Simulation summary

We ran LDA on Ca3ZnO in Pm-3m (-2% biaxial strain in the (110) plane) and found that its theoretical energy band gap is 0.00 eV. We ran HSE06+D3(BJ) on W2SeTe3 in Pm (+2.25% isotropic strain within the (001) plane) and found that its DOS near E_F (about ±0.2 eV) is 0.116 states/eV per atom.